| compound | case | theory | remark | VBO vs. wurtzite phase, anion-site alignment [eV] | ΔEc relative to wurtzite (anion-aligned) [eV] |
|---|---|---|---|---|---|
| rock salt AlN with Mg on 25% of the cation sites and Hf on 25% of the cation sites | stress-free, one quasi-random Al24Mg12Hf12N48 cell | HSE06 on r²SCAN+rVV10 geometries | not checked against measurements | -0.15 | -0.62 |
| cubic zinc-blende Zn₀.₆₇Mg₀.₃₃O with Ti substituted on 4.17% of the cation sites and 4.17% of the cation sites left vacant for charge compensation | fully relaxed, single Zn₂₈Mg₁₆Ti₂O₄₈ SQS | HSE06 on r²SCAN+rVV10 geometries | not checked against measurements | 0.29 | -0.20 |